Formula	Space group	Case	Functional	Remark	Near-Fermi-level density of states (DOS, window half-width ≈ 0.4 eV) [states/eV per atom]
MoRu2Co	P4/mmm	neutral Co vacancy, 32-atom cell	GGA-PBE	-	0.958
La2MgIn9	P-3m1	neutral Mg-on-In antisite (next to 8 In, 3 La and 1 Mg), 36-atom cell	r²SCAN	-	0.466
Nb2VTiN4	P-3m1	-	GGA-PBEsol	-	0.535
RuRh₂CoAl₄	#99	-	GGA-PBE	-	0.340
ZrTiVN₃	#156	nitrogen-site chlorine (Cl_N) (next to 3 Ti and 3 V), 16.7% Cl doping	DFT-LDA	-	0.531
6R-calcium disilicide	-	calcium-site sodium (NaCa), site fraction 1/8	WC	-	0.174
MgCu₂	#166	magnesium-site cadmium (CdMg), biaxial ε_∥ = -1.5% on (111), doping level 1/8	GGA-PBEsol	-	0.371
niobium gallium carbide MAX phase	-	-	WC	-	0.415
ZrPt₂Se₆	#164	selenium-site iodine (ISe) (site 2 of 3), site fraction 1/24	rev-vdW-DF2	-	0.314
Pt2S2SeTe	P3m1	neutral Se-on-Te antisite, 24-atom cell	r2SCAN+rVV10	-	0.200
Zr₃NbMo₂N₆	#8	-	optB88-vdW	-	0.291
WMo7N8	Pmm2	-	WC	-	0.409
In₅GaAs₆	#38	neutral indium vacancy (VIn) (next to 6 As, 1 Ga and 1 In), cell size N_atoms = 24	revPBE	-	0.331
TaSTe	#216	-	r²SCAN	doubtful	0.646
ZrNbC₂	#166	neutral carbon vacancy (VC), cell size N_atoms = 28	GGA-PBE	-	0.291
TaSi₄C₅	#156	-	GGA-PBEsol	-	0.217
ScNbSe₂Te₂	#31	-	rVV10	-	0.424
L12 lanthanum tristannide	-	-	rev-vdW-DF2	doubtful	0.524
Sn₃SiGe₄	#215	-	GGA-PBE	-	0.062
In₃P₂As	#139	-	r²SCAN	-	0.446
Cu2Sb	P4/nmm	Pd substituting for Cu (12-fold site), 1 in 16	GGA-PBE	-	0.320
TiNbCo₄	#216	niobium-site scandium (ScNb), site fraction 1/4	GGA-PBEsol	-	1.406
Si₄Ge₃C	#215	neutral carbon vacancy (VC), cell size N_atoms = 64	GGA-PBEsol	-	0.204
HfTh3Pd12	P-3m1	neutral Th vacancy (site 1 of 2), 32-atom cell	GGA-PBEsol	-	0.302